DFT results

- Al3InN2P2 in No. 156: PET-OMat-S (machine-learned potential) C44 41.70 GPa, ν_H 0.294, estimated Vickers hardness (empirical correlation) 6.890 GPa, polycrystalline longitudinal sound velocity 6.566 km/s, transverse acoustic velocity v_T in polycrystalline form 3.545 km/s, Debye temperature derived from elastic moduli 464.3 K
- Ir5Pt3 in P4/mmm: SevenNet-l3i5 (machine-learned potential) C44 99.20 GPa, ν_H 0.373, polycrystalline longitudinal sound velocity 4.393 km/s, transverse acoustic velocity v_T in polycrystalline form 1.977 km/s, Debye temperature derived from elastic moduli 269.0 K
- Al3NPAs in No. 156: PET-OMAD-S (machine-learned potential) C44 36.92 GPa, ν_H 0.321, estimated Vickers hardness (empirical correlation) 5.604 GPa, polycrystalline longitudinal sound velocity 6.656 km/s, transverse acoustic velocity v_T in polycrystalline form 3.420 km/s, Debye temperature derived from elastic moduli 439.1 K
- Ba2Co2OSe2F2 in I4/mmm: hybrid DFT (HSE06) C44 35.60 GPa, highest spin moment of any atom 2.630 μB, ν_H 0.282, polycrystalline longitudinal sound velocity 4.394 km/s, transverse acoustic velocity v_T in polycrystalline form 2.423 km/s, Debye temperature derived from elastic moduli 301.2 K